{"formula": "interstitial H near the interface of monoclinic ZrO2(001) on amorphous SiO2", "case": "0.4 Å into the amorphous SiO2 from interface 1, bonded to 1 O at charge +1, bonded to 2 Zr at charge -1, Fermi level at the VBM of monoclinic ZrO2, against H2 molecules", "xc": "HSE06", "remark": "one site in one model; not checked against measurements", "formation energy (q = +1) [eV]": -3.76}